formula, symmetry, case, experimental value, functional, remark, ionization potential (IP) [eV]
Si2CGe, "R3m, No. 160", "(11-20)-oriented surface, 3.6 Å slab", -, PW91, -, 4.88
SnGeSb4Te8, Cm, "sheet, 1 layer", -, PBE+D3(BJ), doubtful, 4.95
β-Si3N4, P63/m, "(0001) surface, 7.3 Å film", -, HSE06@PBE, -, 6.68
Bi4Sb2Te9, -, atomically thin sheet, -, HSEsol, -, 5.50
ordered Si0.5Ge0.5As0.5P0.5, -, atomically thin sheet, -, PBE0@PBE, -, 6.24
BiInSe3, "P21/m, No. 11", "atomically thin sheet, layer count 2", -, PBE+D3, -, 5.69
Rb2S, -, "(111)-oriented film, thickness ≈ 9 Å, Cs substituted for the outermost Rb", -, HSE06@PBE, -, 3.19
BiSbSeTe2, -, "Sb_Bi^0 center in a sheet, supercell size: 35 atoms", -, GGA-PBE, -, 5.18
AgAuIn2O4, "P-6m2, No. 187", "(11-20)-oriented surface, 4.9 Å slab", -, PBE+D3, -, 4.61
ordered In0.2Ga0.6Al0.2P, "R3m, No. 160", "(11-20)-oriented surface, 7.8 Å slab", -, HSE, -, 5.85
InGaAlP3, "Imm2, No. 44", "(0 1 0)-oriented surface, 6.0 Å slab", -, HSE06@PBE, -, 5.78
In2GaN3, Cmc21, "(100) surface, 15.6 Å film", -, GGA-PBE, -, 5.17
InGa5P3As3, "P31m, No. 157", "(10-10)-oriented surface, 6.0 Å slab", -, HSE06@PBE, -, 5.89
CaPbTe2, "R-3m, No. 166", "(11-20)-oriented surface, 9.0 Å slab", -, GGA-PBE, -, 4.67
zinc-blende AlN, -, "(1 1 0)-oriented surface, 7.8 Å slab", "AlN (P63mc): ionisation energy 9.5 eV (air-exposed epitaxial film, unchanged after sputter and anneal, synchrotron ARUPS)", r²SCAN, -, 5.63
Ag3Cl2Br, Immm, "(100) surface, 6.0 Å film", -, GGA-PBE, -, 5.50
ordered Si0.5Ge0.5, "C2/c, No. 15", "(0 0 1)-oriented surface, 4.8 Å film with H-terminated surfaces", -, r2SCAN+rVV10, -, 5.08
SrBiS2F, -, atomically thin sheet, -, GGA-PBEsol, -, 5.16
diamond (C), -, "(1 1 1)-oriented surface, 16.5 Å film with H-terminated surfaces", -, r²SCAN, -, 3.46
LuNaSSe, "I41md, No. 109", "(1 1 0)-oriented surface, 11.9 Å slab", -, GGA-PBE, -, 4.97
CdZn2S2Se, "I-4m2, No. 119", "(1 0 0)-oriented surface, 5.9 Å slab", -, LDA, -, 5.81
Ge3SSeTe, "P3m1, No. 156", "(11-20)-oriented surface, 4.0 Å slab", -, r²SCAN, -, 5.24
ordered W0.5Mo0.5Se2, "Cm, No. 8", "atomically thin sheet, 1-layer-thick film", -, PBE0@PBE, -, 5.75
ordered Hg0.5Mg0.5Se0.5Te0.5, "R3m, No. 160", "(11-20)-oriented surface, 9.0 Å slab", -, PBE+D3(BJ), -, 5.41
AgCuS, "Cmcm, No. 63", "(1 0 0)-oriented surface, 5.9 Å slab", -, GGA-PBE, -, 5.40
GaAl2P3, "P3m1, No. 156", "(11-20)-oriented surface, 7.7 Å slab", -, optB88-vdW, -, 5.81
AlSb, -, "(110)-oriented film, thickness ≈ 9 Å, As substituted for the outermost Sb", -, HSE06@PBE, -, 5.32
AlBN2, "R3m, No. 160", "(11-20)-oriented surface, 5.7 Å slab", -, HSE03, -, 5.87
beta-Li3Sb, -, "(1 1 0)-oriented surface, 4.6 Å slab", "Li3Sb (α, Na3As type, P63/mmc): ionisation energy 3.9 eV (photoemissive threshold)", GGA-PBE, -, 3.42
PbCaO2, "Pmma, No. 51", "(1 0 0)-oriented surface, 4.9 Å slab", -, LAK, -, 3.81
PdF2-type MgF2, -, "(0 0 1)-oriented surface, 7.4 Å slab", -, GGA-PBE, -, 8.10
MgO, Fm-3m, "(110) surface, 4.5 Å film", MgO (Fm-3m): ionisation energy 6.7 eV (MIES), HSE06@PBE, -, 5.74